DFT results

- L12 AuAg$_{3}$ in Pm$\bar{3}$m, No. 221: GGA-PBE (remark: doubtful) ⟨v$_{F}$⟩ 10.68 10⁵ m/s
- ordered Ta$_{0.5}$Nb$_{0.5}$Si in Fm$\bar{3}$m, No. 225: GGA-PBE formation energy -0.14 eV per atom